Co4Zn (I4/m, no. 87) was studied in r²SCAN, where its cell volume per atom equals 11.2 Å³/atom.
Within r2SCAN+U, the PbCeV2O8 (112) surface (I-4, no. 82) (on: anion) is found to have a ΔE_H* (anion site) of -1.46 eV.
Ca2MoO4 (Pbca, no. 61) was studied in r2SCAN+U+rVV10, where its largest atomic magnetic moment equals 1.05 μ_B, its magnetization equals 0.00 T and its lowest energy among non-FM spin configurations, referenced to FM equals -46 meV per magnetic atom.
Within r²SCAN, Zn3Al2Te6 (R3) is found to have a net spin moment of 0.00 μB/atom.
Ta on Cu's site in Cu3Ga3Te4Se2 (C2) was studied in r2SCAN+rVV10, against HSE06's band edges, where its donor depth below E_c equals 0.49 eV, its acceptor energy level E_A measured from the top of the valence band equals 1.17 eV, its distance of the deepest charge transition level from the closer band edge equals 0.62 eV, its defect emission peak energy equals 0.53 eV and its classical capture barrier height in the configuration coordinate diagram equals 0.45 eV.
When CaAl2O4 (P21/c) is measured, the formation enthalpy is -2327 kJ/mol (298 K). Within r²SCAN, calcium monoaluminate (P21, no. 4) is found to have a formation enthalpy of -3.33 eV atom⁻¹.
Li on Sn's site in SnGeTe2 (Pm) was studied in the study of a defect (r2SCAN+rVV10, against HSE06's band edges), where its E_form (mid-gap Fermi level, growth conditions favoring the defect) equals -0.51 eV and its E_form (lowest-energy defect site, midgap E_F, growth conditions favouring the defect) equals -0.51 eV.
AgInTeS (I212121, no. 24) was studied in r2SCAN+rVV10, where its mass per unit volume equals 5.59 g cm⁻³, its signed distance to the hull of all other phases (positive above) equals 44 meV atom⁻¹ and its atomization energy per atom equals 3.26 eV atom⁻¹.
Within r²SCAN, beta-strontium carbodiimide (R-3m, no. 166) is found to have a theoretical band-gap energy of 3.55 eV.
The (100) surface of Y5Si3N9 (Cmce) was studied in r²SCAN (remark: may be polar), where its surface energy equals 1.63 J m-2.
PbGe3Te4 (Pm-3m, no. 221) was studied in r2SCAN+rVV10, where its bulk modulus equals 51 GPa.
The (10-10) surface of EuCu2Al3 (P6/mmm) was studied in PET-MAD, on structures that it relaxed and DFT didn't (remark: on the EuAl side of (10−10), next to Al, Cu and Eu), where its MLIP energy of adjacent coadsorbed N2 fragments (MLIP-relaxed structures) equals -0.90 eV.
the YFeH4 (010) surface (Cmcm, no. 63) was studied in r²SCAN, where its molecular H2 adsorption energy (DFT, r2SCAN) equals -0.13 eV.
the SrZnBi2 (118) surface (I4/mmm, no. 139) was studied in GGA-PBEsol, where its surface energy equals 0.56 J m-2.
Mg5Ag3 (P4/mmm, no. 123) was studied in r²SCAN, where its net spin moment equals 0.00 μB/atom.
NaAgGa2O4 (I-4, no. 82) was studied in r²SCAN, where its elongation of the crystal's equilibrium form equals 1.07, its flatness of the minimum-surface-energy crystal shape equals 1, its area fraction of the dominant facet family in the Wulff shape equals 45 %, its weighted surface energy of the Wulff shape equals 1.178 J m-2, its E_f of a 5 nm nanoparticle equals -1.569 eV atom⁻¹ and its sphericity of the Wulff shape equals 0.95.
Within r²SCAN, NbMoNi6 (Pmm2) is found to have a cell volume per atom of 11.8 Å³/atom.
Li at an interstitial site in LHO pyrochlore was studied in the study of a defect (r2SCAN, against HSE06's band edges), where its E_form (mid-gap Fermi level, growth conditions favoring the defect) equals -0.76 eV and its interstitial E_f at E_F = E_g/2 (elemental chemical potential) equals -0.83 eV.
Within r2SCAN+rVV10, Nb2PtAl3 (P63/mmc, no. 194) is found to have a mass per unit volume of 8.25 g cm⁻³, a signed distance to the hull of all other phases (positive above) of -104 meV atom⁻¹, an atomization energy per atom of 5.91 eV atom⁻¹ and a density of states at the Fermi level of 0.22 per eV per atom.
MgZnTeSe (R3m, no. 160) was studied in r2SCAN+rVV10, where its mass per unit volume equals 4.51 g cm⁻³, its signed distance to the hull of all other phases (positive above) equals 36 meV atom⁻¹ and its atomization energy per atom equals 3.13 eV atom⁻¹.
the Cs8AgCu16V7Se32 (010) surface (P1, no. 1) was studied in r2SCAN+rVV10, where its surface energy equals 0.54 J m-2.
Within r²SCAN, PuCoSi2 (P21/m, no. 11) is found to have a bulk modulus of 130 GPa.
the Zr3Tc2Tl (001) surface (P4/mmm, no. 123) was studied in r²SCAN, where its fluorine adsorption energy calculated with the r²SCAN functional equals -2.625 eV.
Within r2SCAN, without spin-orbit coupling, over all directions, ilmenite-type sodium metabismuthate is found to have a m_e* of 0.41 m_0.
Nd2Zr2O7 (Fd-3m) was studied in HSE (remark: 4f levels left out), where its theoretical min. direct gap equals 5.18 eV and its theoretical fundamental gap including spin–orbit effects equals 5.12 eV.
Li at an interstitial site in CsBiHgSe3 (Cmcm, no. 63) was studied in r2SCAN+rVV10, against HSE06's band edges, where its donor depth below E_c equals 0.02 eV, its acceptor energy level E_A measured from the top of the valence band equals 1.68 eV and its distance of the deepest charge transition level from the closer band edge equals 0.02 eV.
La4CoCu3 (Pm, no. 6) was studied in r2SCAN+rVV10, where its largest atomic magnetic moment equals 1.31 μ_B, its magnetization equals 0.00 T, its abs((N_↑ − N_↓)/(N_↑ + N_↓)) at E_F equals 0.00 % and its lowest energy among non-FM spin configurations, referenced to FM equals -19 meV per magnetic atom.
Within r²SCAN, Ti4GaN2 (Cmcm, no. 63) is found to have a theoretical band-gap energy of 0.00 eV.
the Sc3Tl (100) surface (Pm-3m, no. 221) was studied in RPBE, where its N adsorption energy (RPBE) equals -3.52 eV.
Within r²SCAN, the NaPd3S4 (210) surface (Pm-3n, no. 223) is found to have a surface energy of 0.55 J m-2.
Within r²SCAN, Hf12Sn3OsO32 (C2, no. 5) is found to have a cell volume per atom of 12.1 Å³/atom.
Within r2SCAN+U, the Ti2VO4 (201) surface (C2/m, no. 12) is found to have a surface energy of 1.06 J m-2.